First-principles data

According to DFT-LDA, a parallel bilayer of H-MoTe2 sliding from AbA BcB to AbA CaC stacking (under a vertical pressure of 1 GPa, sites lettered from the bottom, anions in capitals) (remark: not checked against measurements) has a Frenkel-Kontorova shear soliton energy of 1.250 eV/nm, a line energy of a tensile domain wall in the Frenkel-Kontorova model of 1.988 eV/nm and a tensile soliton width (Frenkel-Kontorova model) of 4.07 nm.
According to rev-vdW-DF2, a parallel-aligned BN homobilayer undergoing in-plane interlayer translation from Ab Bc to Ab Ca registry (under a vertical pressure of 2 GPa, sites lettered from the bottom, anions in capitals) (remark: not checked against measurements; sensitive to the choice of valence shells) has a Frenkel-Kontorova shear soliton energy of 0.887 eV/nm, a line energy of a tensile domain wall in the Frenkel-Kontorova model of 1.420 eV/nm and a tensile soliton width (Frenkel-Kontorova model) of 8.81 nm.
According to optB86b-vdW, R-type 2L-WS2 in a sliding-induced stacking transition from AbA BcB to AbA CaC (under a vertical pressure of 2 GPa, sites lettered from the bottom, anions in capitals) (remark: not checked against measurements; sensitive to the choice of valence shells) has a Frenkel-Kontorova shear soliton energy of 1.293 eV/nm, a line energy of a tensile domain wall in the Frenkel-Kontorova model of 2.055 eV/nm and a tensile soliton width (Frenkel-Kontorova model) of 5.13 nm.
According to r²SCAN+rVV10, an antiparallel bilayer of HfS2 sliding from AbC AcB to AbC BaC stacking (at -2% biaxial strain, sites lettered from the bottom, anions in capitals) (remark: not checked against measurements) has a Frenkel-Kontorova shear soliton energy of 0.694 eV/nm, a line energy of a tensile domain wall in the Frenkel-Kontorova model of 1.102 eV/nm and a tensile soliton width (Frenkel-Kontorova model) of 8.04 nm.
According to r²SCAN+rVV10, a parallel bilayer of WSi2N4 sliding from AbBcBbA BcCaCcB to AbBcBbA CaAbAaC stacking (sites lettered from the bottom, anions in capitals) (remark: not checked against measurements) has a Frenkel-Kontorova shear soliton energy of 1.699 eV/nm, a line energy of a tensile domain wall in the Frenkel-Kontorova model of 2.832 eV/nm and a tensile soliton width (Frenkel-Kontorova model) of 12.24 nm.
According to rev-vdW-DF2, an antiparallel bilayer of HfSe2 sliding from AbC AcB to AbC BaC stacking (under a vertical pressure of 4 GPa, sites lettered from the bottom, anions in capitals) (remark: not checked against measurements; sensitive to the choice of valence shells) has a Frenkel-Kontorova shear soliton energy of 1.076 eV/nm, a line energy of a tensile domain wall in the Frenkel-Kontorova model of 1.684 eV/nm and a tensile soliton width (Frenkel-Kontorova model) of 4.14 nm.
According to optB86b-vdW, 2L-PtS2 (antiparallel, AbC AcB → AbC BaC sliding) (at -2% biaxial strain, sites lettered from the bottom, anions in capitals) (remark: not checked against measurements; sensitive to the choice of valence shells) has a Frenkel-Kontorova shear soliton energy of 0.847 eV/nm, a line energy of a tensile domain wall in the Frenkel-Kontorova model of 1.459 eV/nm and a tensile soliton width (Frenkel-Kontorova model) of 5.21 nm.
According to rev-vdW-DF2, R-type 2L-MoS2 in a sliding-induced stacking transition from AbA BcB to AbA CaC (at -1% biaxial strain, sites lettered from the bottom, anions in capitals) (remark: not checked against measurements; sensitive to the choice of valence shells) has a Frenkel-Kontorova shear soliton energy of 0.979 eV/nm, a line energy of a tensile domain wall in the Frenkel-Kontorova model of 1.578 eV/nm and a tensile soliton width (Frenkel-Kontorova model) of 6.43 nm.
According to r²SCAN+rVV10, 2L-PtSe2 (antiparallel, AbC AcB → AbC BaC sliding) (at -2% biaxial strain, sites lettered from the bottom, anions in capitals) (remark: not checked against measurements) has a Frenkel-Kontorova shear soliton energy of 0.829 eV/nm, a line energy of a tensile domain wall in the Frenkel-Kontorova model of 1.405 eV/nm and a tensile soliton width (Frenkel-Kontorova model) of 5.55 nm.
According to DFT-LDA, R-type 2L-MoSe2 in a sliding-induced stacking transition from AbA BcB to AbA CaC (under a vertical pressure of 8 GPa, sites lettered from the bottom, anions in capitals) (remark: not checked against measurements) has a Frenkel-Kontorova shear soliton energy of 1.969 eV/nm, a line energy of a tensile domain wall in the Frenkel-Kontorova model of 3.132 eV/nm and a tensile soliton width (Frenkel-Kontorova model) of 2.88 nm.
According to r²SCAN+rVV10, parallel-stacked bilayer InSe switched from AbbA BccB to AbbA CaaC by interlayer sliding (under a vertical pressure of 4 GPa, sites lettered from the bottom, anions in capitals) (remark: not checked against measurements) has a Frenkel-Kontorova shear soliton energy of 1.165 eV/nm, a line energy of a tensile domain wall in the Frenkel-Kontorova model of 1.959 eV/nm and a tensile soliton width (Frenkel-Kontorova model) of 3.30 nm.
According to rev-vdW-DF2, 2L-ZrSe2 (antiparallel, AbC AcB → AbC BaC sliding) (at -4% biaxial strain, sites lettered from the bottom, anions in capitals) (remark: not checked against measurements; rough, as the gap is nearly or fully closed; sensitive to the choice of valence shells) has a Frenkel-Kontorova shear soliton energy of 0.611 eV/nm, a line energy of a tensile domain wall in the Frenkel-Kontorova model of 1.025 eV/nm and a tensile soliton width (Frenkel-Kontorova model) of 7.20 nm.
According to DFT-LDA, bilayer α-In2Se3 (tetrahedral sides facing away from each other) sliding from AbBcA BaCcB to AbBcA CbAaC stacking (sites lettered from the bottom, anions in capitals) (remark: not checked against measurements; a layer's own planes slip at some shifts, so it may keep its form only by symmetry) has a Frenkel-Kontorova shear soliton energy of 0.722 eV/nm, a line energy of a tensile domain wall in the Frenkel-Kontorova model of 1.343 eV/nm and a tensile soliton width (Frenkel-Kontorova model) of 5.69 nm.
According to DFT-LDA, a bilayer of α-In2Se3-type Ga2S3 (fourfold side up) on α-In2Se3-type Ga2S3 (fourfold side down) sliding from AbBcA BaCcB to AbBcA CbAaC stacking (sites lettered from the bottom, anions in capitals) (remark: not checked against measurements) has a Frenkel-Kontorova shear soliton energy of 0.759 eV/nm, a line energy of a tensile domain wall in the Frenkel-Kontorova model of 1.358 eV/nm and a tensile soliton width (Frenkel-Kontorova model) of 7.27 nm.
According to DFT-LDA, R-type 2L-WSe2 in a sliding-induced stacking transition from AbA BcB to AbA CaC (under a vertical pressure of 4 GPa, sites lettered from the bottom, anions in capitals) (remark: not checked against measurements) has a Frenkel-Kontorova shear soliton energy of 1.664 eV/nm, a line energy of a tensile domain wall in the Frenkel-Kontorova model of 2.592 eV/nm and a tensile soliton width (Frenkel-Kontorova model) of 3.78 nm.
According to r²SCAN+rVV10, a bilayer of WSSe (S-W-Se from the bottom) on WSSe (Se-W-S from the bottom) sliding from AbA BcB to AbA CaC stacking (sites lettered from the bottom, anions in capitals) (remark: not checked against measurements) has a Frenkel-Kontorova shear soliton energy of 0.970 eV/nm, a line energy of a tensile domain wall in the Frenkel-Kontorova model of 1.540 eV/nm and a tensile soliton width (Frenkel-Kontorova model) of 6.87 nm.
At the DFT-LDA level, a bilayer of α-In2Se3-type Ga2Se3 (fourfold side up) on α-In2Se3-type Ga2Se3 (fourfold side down) sliding from AbBcA BaCcB to AbBcA CbAaC stacking (sites lettered from the bottom, anions in capitals) (remark: not checked against measurements) shows a Frenkel-Kontorova shear soliton energy of 0.744 eV/nm, a line energy of a tensile domain wall in the Frenkel-Kontorova model of 1.353 eV/nm and a tensile soliton width (Frenkel-Kontorova model) of 6.70 nm.